First-principles data

InAlB2Sb3P [Pmm2] by r2SCAN -> energy of formation 0.19 eV per atom
BaCaCdS3 [Cmcm] by PBEsol -> energy of formation -1.64 eV per atom
Ga7P5Sb2 [R3m] by MS0 (remark: doubtful: it includes the strain energy of another functional's geometry) -> energy of formation -0.28 eV per atom
Cs2Au2HfSe3S [P1] by rev-vdW-DF2 (remark: doubtful: it includes the strain energy of another functional's geometry) -> energy of formation -0.97 eV per atom
AlGaP2O8 [Cm] by r2SCAN -> energy of formation -2.24 eV per atom
Ba4H4At3I [I4mm] by SCAN+rVV10 -> energy of formation -1.46 eV per atom
AgPdCuSn [I-4m2] by LDA -> energy of formation -0.17 eV per atom
CoIrGe2 [Pmc2_1] by HSE06 -> energy of formation -0.23 eV per atom
B4PAsSb2 [Pmm2] by rSCAN -> energy of formation 0.12 eV per atom
Zr3MoRu2 [P4/mmm] by PBEsol -> energy of formation -0.41 eV per atom
Y2AuIn [P4/mmm] by HSE06 (remark: doubtful: it includes the strain energy of another functional's geometry) -> energy of formation -0.77 eV per atom
HfTi2Ru3Fe3Ge3 [Imm2] by vdW-DF2 -> energy of formation -0.36 eV per atom